iron disilicide in Cmce, W(Fe) (site 2 of 2), 1 out of 8 by vdW-DF2 -> calculated largest gap near EF 0.219 eV, calculated HOMO-LUMO gap 0.219 eV; vs measured: undoped FeSi2 (Cmce): band gap = 0.88 eV (thermal gap extrapolated to 0 K, intrinsic range, resistivity vs temperature)
wurtzite MgSe in P63mc, Te substituting for Se, 1 in 18 by WC -> calculated largest gap near EF 2.603 eV, calculated HOMO-LUMO gap 2.603 eV; vs measured: undoped MgSe (zinc blende, F-43m): band gap = 4.05 eV (300 K)